Q: What does binary-encounter-Bethe (BEB) theory on Hartree-Fock orbitals with an ωB97M-V threshold give for gaseous InF (name: indium monofluoride) (remark: this method missed its lab check)?
A: The maximum total ionisation cross section by electron impact is 4.89 Å².

Q: What does DD-PBE0 on HSE06 geometries give for the La_Hf-Ta_Hf associate in monoclinic HfO2 (P2_1/c) (charge -1, spin 1/2, about C1 symmetry, nucleus: La with 7 O at 2.25 to 2.45 Å, part of the defect, 3.35 Å from the atom with the most spin) (remark: hardly checked against measurements for such a metal; the isotropic part lacks core polarization)?
A: The A_iso(¹³⁹La) is 0.43 MHz and the axial component T of the ¹³⁹La A-tensor (A∥ = a_iso + 2T) is 0.49 MHz.

Q: What does PBEsol on r2SCAN+rVV10 geometries give for (0001)-oriented wurtzite Al0.67Sc0.33N between shorted (110)-oriented molybdenum electrodes (8 cation planes thick, ordered alloy with zigzag chains of the rarer cation, bcc Mo strained to fit the film, abrupt single-domain model, with Ru in place of the metal of the electrode's first plane at its top interface, polarized away from the top interface) (remark: not checked against measurements; an electrode reconstructed)?
A: The change in the top-interface n-type Schottky barrier height relative to the unmodified interface is 0.47 eV.

Q: What does GGA-PBEsol give for the band of the Si-O stretch of OH bonded to Si (3 modes per cell) at the reacting site after the step O-H* + Hf(NMe2)4 → O-Hf(NMe2)3* + HNMe2 on β-Si3N4(0001) surface terminated with 6.0 OH and 6.0 NH per nm² (1.5 nm² cell) (remark: such values missed their lab check in r2SCAN+rVV10; the product may have lower forms)?
A: The intensity-weighted ⟨ν̃_harm⟩ is 902 1/cm.

Task: estimate the r²SCAN result for polar orthorhombic (Pca21) ZrO2 with Zn on 3.12% of the cation sites and compensating vacancies on 1.56% of the O sites (clamped to the polar phase's (111) plane at +2% biaxial strain, in its own lowest orientation, one quasi-random Zr31ZnO63 cell) (remark: not checked against measurements).
Answer: smallest pseudocubic lattice constant 5.111 angstrom, second-longest pseudocubic lattice parameter 5.135 angstrom and longest cell edge in the pseudocubic setting 5.338 angstrom

Task: estimate the r²SCAN result for interstitial O at the Ga core of the 90° Shockley partial in GaSb (F-43m) (Burgers vector 1/6⟨112⟩, line along ⟨110⟩, glide plane (111), core structure: glide set, with the double-period reconstruction, one defect per 17.3 Å of line).
Answer: nearest-neighbor distance of O at the dislocation core, charge state 0 1.78 angstrom, Löwdin Q(O), core site, charge state 0 -0.76 e, distance from the dislocation core center to the most stable site, q = 0 1.8 angstrom and percentage excess in Voronoi volume, in the pristine core, at its preferred site in charge state 0 -0.5 %

Q: What does DD-r2SCAN give for the B_i defect in low quartz (SiO2) (net spin 0 μB at charge +3 and 1 μB at charge +2) (remark: one charge is never the lowest (negative U); an unsure charge correction; such values missed their lab check)?
A: The E(q = +3, Req of q = +2) − E(q = +3, Req of q = +3) is 3.88 eV.

Task: estimate the HSE result for Hg on Sn's site in rutile SnO2 (P42/mnm) (charge +1, spin 1/2, about C2h symmetry, nucleus: Sn with 6 O at 2.03 to 2.09 Å, 2.03 Å from the atom with the most spin, mean of 2 alike).
Answer: net spin within the atom's Voronoi cell -0.002 electrons, l = 0 projected spin population in the atom's PAW sphere -0.004 electrons, p-projected spin magnetization within the atom's PAW sphere -0.002 electrons and d-orbital spin population in the atom's PAW sphere 0.002 electrons

Q: What does HSE give for an O vacancy with added 2 F near the interface of amorphous Al2O3 on bixbyite In2O3(001) (7.3 Å into the bixbyite In2O3 from interface 1) (remark: one site in one model; not checked against measurements)?
A: The binding energy (positive if bound) relative to 2 separate atoms of interstitial F 7.2 Å into the bixbyite In2O3 (Fermi level at the VBM of bixbyite In2O3) is 4.07 eV and the binding energy (positive if bound) relative to 2 separate atoms of interstitial F 7.2 Å into the bixbyite In2O3 (Fermi level at mid-gap of bixbyite In2O3) is 4.07 eV.

Q: What does LAK on r2SCAN geometries give for an O atom (bonded to 3 Ga at 1.83 to 1.93 Å) in amorphous In-Ga-O with In:Ga = 1:5 (defect-free, quenched sample 6) (remark: such values missed their lab check; a learned potential made the glass)?
A: The ¹⁷O QCC (C_Q) is 4.85 MHz.

Q: What does RPBE on r2SCAN geometries give for amorphous Ti42Si8N50 with one added P atom (relaxed from the largest voids, mean over sites) (remark: the same calculation in r2SCAN missed its lab check; a learned potential made the glass; other atoms move most in some hops; the glass settled further at some sites; single hops understate the barrier to diffusion)?
A: The Em of the easiest single hop is 1.41 eV and the saddle-point energy of the lowest-barrier hop relative to bulk P is 1.35 eV.

Task: estimate the HSE06 on r2SCAN geometries result for a Zn atom (neighbours O at 1.98, 2.02, 2.05 and 2.36 Å; H at 1.72 Å; nearest metal Zn at 2.93 Å; 1.72 Å from the defect) at two interstitial H from a split H2 (charge 0; as one H on metal and a hydroxyl; the metals nearest to either H are Zn at 1.7 Å, Zn at 1.8 Å, Zn at 2.2 Å, In at 2.6 Å and In at 2.8 Å) in a-In–Ga–Zn–O with cation ratio In:Ga:Zn = 2:1:3 (remark: such values missed their lab check; a learned potential made the glass).
Answer: C_Q (e²qQ/h) of ⁶⁷Zn -7.5 MHz and asymmetry parameter η of the electric field gradient tensor 0.42

Task: estimate the r²SCAN result for an O atom (neighbours In at 2.11 Å (which has 5 O), In at 2.20 Å (5 O), In at 2.21 Å (5 O), In at 2.30 Å (4 O); 2.7 Å from the defect) at an O vacancy (charge 0; the missing O was bonded to 4 In; nearest metals In at 1.5 Å, In at 1.9 Å, In at 2.4 Å, In at 2.6 Å and In at 3.7 Å) in a-In–Ga–Zn–O with cation ratio In:Ga:Zn = 10:1:1 (remark: such values missed their lab check; a learned potential made the glass; includes a lasting rearrangement of the glass).
Answer: ¹⁷O QCC (C_Q) 3.29 MHz and asymmetry parameter η of the electric field gradient tensor 0.57

Q: What does harmonic transition-state theory on rev-vdW-DF2 give for the reaction Si2Cl6* → SiCl2SiCl3* + Cl* on Co/Si-terminated CoSi(100) precovered with 3.4 CO per nm² (1.17 nm² cell) (remark: this method missed its lab check on clean surfaces' barriers; any barrier to entering the layer is left out; may be too fast, as any rise to the separated fragments isn't counted)?
A: The log10 of the reactive sticking coefficient at 300 °C, neglecting site blocking by the layer is 0.0.

Q: What does HSE give for oxygen vacancy near the HfO2/GaN(0001) interface (1.5 Å into the amorphous HfO2 from interface 2, the N face, (000-1), of GaN against HfO2, at a site bonded to 3 Hf) (remark: one site in one model; the glass itself may hold the carrier; a nearby site is lower; a lower state of another sort isn't counted; the defect moves or rebonds away from this site; a lower structure may be missing; this method missed its lab check; includes rebonding)?
A: The Franck–Condon (vertical) charge transition level, +1 → +2, above the GaN valence band edge is 1.11 eV and the mass-weighted distortion ΔQ (+2/+1) is 16.6 amu^½ Å.

Q: What does binary-encounter-Bethe (BEB) theory on Hartree-Fock orbitals with an ωB97M-V threshold give for gaseous Fe(CO)4(PF3) (name: tetracarbonyl(trifluorophosphine)iron) (remark: not checked against measurements; its ionization threshold is unsure)?
A: The maximum total ionisation cross section by electron impact is 17.3 Å² and the energy of the electron-impact ionisation cross-section maximum is 111 eV.

Q: What does B3LYP-D4/C-PCM give for Ge–Si bond cleavage in GeH2F-SiH3 (a cluster model of SiGe) by OH⁻ in aqueous solution (3 further explicit waters, etchant at 1 mol/L, associative path) (remark: this method missed its lab check; ωB97M-V's barriers for Ge and SiGe are far above those from measured etch rates)?
A: The Gibbs free energy rise ΔG (25 °C, between the two barrier-defining points of ωB97M-V) is 100.9 kJ/mol.

Q: What does r2SCAN ΔSCF on r2SCAN+rVV10 geometries give for an N atom (in C3H9AlN; bonded to 3 C and Al) of reacted AlH3(NMe3) (split into C3H11AlN (on Ir and O) and H (on Ir)) on Ir(111), with a quarter layer of O in fcc hollows (2×2) (coverage 0.98 per nm²) (remark: its lab check passed, but had no case like this; other products may be lower; the hole is probably overscreened in this small cell)?
A: The N 1s BE (vs. EF, one-point calibration to experiment) is 401.59 eV.

Task: estimate the r²SCAN result for a Zn atom (with a share of the trapped electrons; neighbours O at 1.93 and 1.96 Å; nearest metal Zn at 2.51 Å; 1.59 Å from the defect) at an O vacancy with one H 2.7 Å away (charge -1; as H on metal; the missing O was bonded to 4 Zn; the metals nearest to the vacant site are Zn at 1.6 Å, Zn at 1.7 Å, Zn at 1.7 Å, Zn at 2.8 Å and Zn at 3.1 Å) in amorphous In-Zn-O with In:Zn = 1:5 (remark: not checked against measurements; a learned potential made the glass; metals trap two of the electrons, and in HSE06 such forms are almost never as stable as charge +1; without the cell's charged background, about 0.2 eV higher per unit of positive charge; with the core hole its sign may differ).
Answer: initial-state chemical shift of the Zn 1s binding energy from its mean in the defect-free film 1.15 eV and Zn 1s binding energy shift in the initial-state approximation, relative to the same atom without the defect 0.90 eV

Q: What does LAK on r2SCAN geometries give for an O atom (bonded to 3 Ga; to 3 Ga and 1 Zn without the defect; 2.86 Å from the defect) at an O vacancy holding one H (charge +1; as H on metal; the missing O was bonded to 3 Ga; nearest metals Ga at 1.8 Å, Ga at 1.8 Å, Ga at 2.0 Å, Zn at 2.9 Å and Ga at 3.0 Å) in amorphous Ga-Zn-O with Ga:Zn = 5:1 (remark: such values missed their lab check; a learned potential made the glass)?
A: The ¹⁷O QCC (C_Q) is 4.54 MHz.

Task: estimate the DD-PBE0 on HSE06 geometries result for Ge on Al's site next to Zn on Al's site in α-Al2O3 (R-3c) (charge +1, spin 1/2, about C1 symmetry, nucleus: Al with 6 O at 1.85 to 1.95 Å, 1.86 Å from the atom with the most spin).
Answer: ²⁷Al nuclear quadrupole coupling constant (NQCC) -1.94 MHz and net spin within the atom's Voronoi cell -0.004 electrons

Task: estimate the r2SCAN+rVV10 on rev-vdW-DF2 geometries result for an ordered monolayer of the silanetriol C11H26O3Si (O-H* + R-Si(OH)3 → O-Si(OH)2R* + H2O, R = undecyl) on hexagonal 4H-SiC(0001) with one OH per top-layer Si (4.88 molecules per nm², 2 per cell) (remark: not checked against measurements; on the hexagonally stacked one of this polytype's two terraces; the silanes aren't cross-linked).
Answer: reaction energy per molecule relative to the uncoated surface and gas-phase molecules (negative = favorable) -0.72 eV

Task: estimate the RPBE at r2SCAN's lattice result for the C_As-H_i associate in zincblende AlAs (F-43m) (charge 0, C3v symmetry).
Answer: bond length r(C–H) at the defect centre (64-site cell, one-point Brillouin-zone sampling) 1.126 angstrom

Task: estimate the DD-r2SCAN result for the H_i defect in cubic BAs (net spin 1 μB at charge 0 and 0 μB at charge -1, in a metastable form at charge 0) (remark: from an extrapolated curve; such barriers missed their lab check, and real ones can be far lower).
Answer: classical electron trapping barrier from configuration-coordinate potential energy curves, defect charge 0 before capture 1.10 eV

Q: What does r2SCAN on HSE06 geometries give for the S_N-V_N associate in wurtzite AlN (charge +1, spin 1/2, about C1 symmetry, nucleus: N with 4 Al at 1.87 to 1.89 Å, 3.27 Å from the atom with the most spin, mean of 2 alike) (remark: in a test radical the isotropic part was over 25% off the all-electron value)?
A: The ¹⁴N Fermi contact hyperfine constant is 17.2 MHz and the dipolar hyperfine coupling T of ¹⁴N (A∥ = A_iso + 2T) is 2.25 MHz.

Task: estimate the PBEsol ΔSCF on HSE06 geometries result for an O atom (bonded to 4 Hf at 2.17 to 2.24 Å; 3.1 Å from the defect's centre; 2.6 Å into the monoclinic HfO2 from the interface) at an O vacancy (charge -1; spin moment 1 μB; 0.8 Å into the monoclinic HfO2 from the interface) in a stack of m-HfO2(001) on a-SiO2 (remark: atoms' shifts narrowly missed their lab check; one small model of the interface).
Answer: initial-state O 1s binding energy shift relative to the same atom in the defect-free structure -0.22 eV and contribution of final-state screening to the oxygen 1s XPS shift compared with the same atom without the defect -0.02 eV

Q: What does HSE06 ΔSCF on r2SCAN+rVV10 geometries give for an N atom (in C7H11HfN; bonded to 2 C and Hf; accepting 2 H bonds from O) of the adsorbed product of the step O-H* + O-Hf(C5H5)(NMe2)2* → (O)2Hf(C5H5)(NMe2)* + HNMe2 (earlier: HfCp(NMe2)3 binds at O-H and loses NMe2 as HNMe2) on hydroxylated (0001) surface of hexagonal La2O3 with 10.0 OH groups per nm² (coverage 0.83 per nm²) (remark: its lab check passed, but had no case like this; one of several forms of this termination; the surface is metastable, as it has a lower form; the product may have lower forms; a little less sure, as it converged slowly)?
A: The EB(N 1s) (adsorbate-free surface E_vac = 0, calibrated to one experimental line) is 402.01 eV.

Task: estimate the PBE0-D3(BJ) on r2SCAN+rVV10 geometries result for one Ar atom in amorphous Na2Si2O5 (remark: not checked against measurements; a learned potential made the glass).
Answer: solution energy E_sol at the lowest-energy site (gas-phase reference, negative = bound, median over 5 simulation cells) 0.09 eV

Task: estimate the PBE0-D3(BJ)/SMD//B3LYP-D4 with 12 explicit outer waters result for the formation of [Fe(C2H7NO)(OH)(H2O)2]⁺(aq) from [Fe(C2H7NO)(H2O)4]²⁺(aq) with release of H⁺ and H2O into solution (ligand, in any protonation state: ethanolamine) (remark: the same calculation in ωB97M-V/SMD missed its lab check; the method's mean absolute error on like measurements is 2.2 log units).
Answer: −log Ka at 25 °C 7.8

Task: estimate the HSE result for the Cl_O-Cl_O associate in cubic Cu2O (Pn-3m) (in its lowest form at each charge) (remark: the supercell may bias an open shell's anisotropy; not checked against measurements).
Answer: lowest principal value of the force dipole tensor at defect charge q = -1, Fermi level at the top of the valence band (positive when it dilates the crystal) -6.4 eV, elastic dipole tensor, middle principal component, q = -1, EF at VBM, positive if the defect expands the lattice -1.7 eV and highest principal component of the elastic dipole tensor, P_max (charge state -1, Fermi level at the valence band maximum, positive for expansion of the host) 2.3 eV

Q: What does RPBE give for interstitial N at the coincidence interface of tetragonal MoSi2(110) with N-terminated TiN(111) (one solute atom per 0.71 nm², matched at 4:9 surface cells, rotated by 0.1°, TiN strained by 0.9% and 0.6%) (remark: the same calculation in r2SCAN missed its lab check; an idealized interface, with no sites tried inside the TiN; the fracture surfaces are metastable)?
A: The Rice-Wang ΔW_sep per solute, solute retained on the cleaved MoSi2 surface (< 0 embrittling) is -1.68 eV.

Task: estimate the rev-vdW-DF2 result for the band of the rock of CH3 bonded to Ru (2 modes per cell) at the reacting site after the step Pt(MeCp)Me3 → Pt(MeCp)Me2* + Me* on Ru(0001) surface with a (2×2) overlayer of O in hcp hollows at 0.25 ML coverage (1.0 nm² cell) (remark: such values missed their lab check in r2SCAN+rVV10; the product may have lower forms).
Answer: intensity-weighted ⟨ν̃_harm⟩ 674 1/cm